Calculated properties

compound	space group	theory	remark	bulk over shear modulus	longitudinal sound speed [km/s]	transverse sound speed [km/s]	mean sound speed [km/s]	Debye temperature [K]	minimum lattice thermal conductivity [W/(m K)]
CaAg4P2	R-3m	DFT (r2SCAN)	metallic, and in good metals electrons carry most of the heat	3.29	3.98	1.85	2.08	233	0.60